Task: estimate the MACE-MPA-0 (machine-learned potential) result for Ga5AlN3Sb3 (space group Pm).
Answer: Hill shear modulus 11.15 GPa and Hill-averaged Young's modulus 28.81 GPa